Calculations on LiP in P21/c (at T = 300 K) with r2SCAN yield a cubic anharmonicity of the forces at classical thermal amplitudes as a percentage of the harmonic term of 21, a four-phonon share of heat-carrying phonon scattering in per cent of 10 and a coherences' conductivity κ_C as a percentage of total lattice thermal conductivity of 21.

Calculations on BaPtGeO6 in P312 (at T = 300 K) with r2SCAN yield a cubic anharmonicity of the forces at classical thermal amplitudes as a percentage of the harmonic term of 15, a four-phonon share of heat-carrying phonon scattering in per cent of 7 and a coherences' conductivity κ_C as a percentage of total lattice thermal conductivity of 3.

With r2SCAN, we obtain for 2H-ZnS (at T = 600 K) a cubic anharmonicity of the forces at classical thermal amplitudes as a percentage of the harmonic term of 29, a four-phonon share of heat-carrying phonon scattering in per cent of 34 and a coherences' conductivity κ_C as a percentage of total lattice thermal conductivity of 1.

With r2SCAN+U, we obtain for Ca2W3O8 in Cm (at T = 600 K) a cubic anharmonicity of the forces at classical thermal amplitudes as a percentage of the harmonic term of 18, a four-phonon share of heat-carrying phonon scattering in per cent of 6 and a coherences' conductivity κ_C as a percentage of total lattice thermal conductivity of 7.

With r2SCAN+rVV10, we obtain for Cd4BeTe5 in I-4 (at 300 K) a cubic anharmonicity of the forces at classical thermal amplitudes as a percentage of the harmonic term of 23, a four-phonon share of heat-carrying phonon scattering in per cent of 18 and a coherences' conductivity κ_C as a percentage of total lattice thermal conductivity of 3.

Calculations on Ca4SiP4 in P42/nmc (at 300 K) with r2SCAN yield a cubic anharmonicity of the forces at classical thermal amplitudes as a percentage of the harmonic term of 18, a four-phonon share of heat-carrying phonon scattering in per cent of 5 and a coherences' conductivity κ_C as a percentage of total lattice thermal conductivity of 6.

With r2SCAN, we obtain for Chevrel-phase Mo3Te4 (at T = 600 K) a cubic anharmonicity of the forces at classical thermal amplitudes as a percentage of the harmonic term of 25, a four-phonon share of heat-carrying phonon scattering in per cent of 5 and a coherences' conductivity κ_C as a percentage of total lattice thermal conductivity of 5.

Calculations on PtS in P42/mmc (at T = 300 K) with r2SCAN yield a cubic anharmonicity of the forces at classical thermal amplitudes as a percentage of the harmonic term of 13, a four-phonon share of heat-carrying phonon scattering in per cent of 9 and a coherences' conductivity κ_C as a percentage of total lattice thermal conductivity of 0.00.

With r2SCAN, we obtain for LaBiO3 in R3c (at T = 300 K) a cubic anharmonicity of the forces at classical thermal amplitudes as a percentage of the harmonic term of 17, a four-phonon share of heat-carrying phonon scattering in per cent of 10 and a coherences' conductivity κ_C as a percentage of total lattice thermal conductivity of 15.

Calculations on B-type Y2O3 (at T = 600 K) with r2SCAN yield a cubic anharmonicity of the forces at classical thermal amplitudes as a percentage of the harmonic term of 20, a four-phonon share of heat-carrying phonon scattering in per cent of 20 and a coherences' conductivity κ_C as a percentage of total lattice thermal conductivity of 31.

With r2SCAN, we obtain for MgSnN2 in I-42d (at T = 300 K) a cubic anharmonicity of the forces at classical thermal amplitudes as a percentage of the harmonic term of 16, a four-phonon share of heat-carrying phonon scattering in per cent of 3 and a coherences' conductivity κ_C as a percentage of total lattice thermal conductivity of 0.00.

With r2SCAN, we obtain for BaPtRuO6 in P312 (at T = 600 K) a cubic anharmonicity of the forces at classical thermal amplitudes as a percentage of the harmonic term of 23, a four-phonon share of heat-carrying phonon scattering in per cent of 14 and a coherences' conductivity κ_C as a percentage of total lattice thermal conductivity of 12.

Calculations on LiNb3O8 in Cm (at T = 300 K) with r2SCAN yield a cubic anharmonicity of the forces at classical thermal amplitudes as a percentage of the harmonic term of 15, a four-phonon share of heat-carrying phonon scattering in per cent of 13 and a coherences' conductivity κ_C as a percentage of total lattice thermal conductivity of 19.

Calculations on SrSc4Si5O17 in P21/m (at 600 K) with r2SCAN yield a cubic anharmonicity of the forces at classical thermal amplitudes as a percentage of the harmonic term of 19, a four-phonon share of heat-carrying phonon scattering in per cent of 15 and a coherences' conductivity κ_C as a percentage of total lattice thermal conductivity of 40.

With r2SCAN, we obtain for La3CuSiS7 in P63 (at 600 K) a cubic anharmonicity of the forces at classical thermal amplitudes as a percentage of the harmonic term of 25, a four-phonon share of heat-carrying phonon scattering in per cent of 8 and a coherences' conductivity κ_C as a percentage of total lattice thermal conductivity of 16.

With r2SCAN, we obtain for Ga2GeO4F2 in Pnma (at 300 K) a cubic anharmonicity of the forces at classical thermal amplitudes as a percentage of the harmonic term of 14, a four-phonon share of heat-carrying phonon scattering in per cent of 4 and a coherences' conductivity κ_C as a percentage of total lattice thermal conductivity of 4.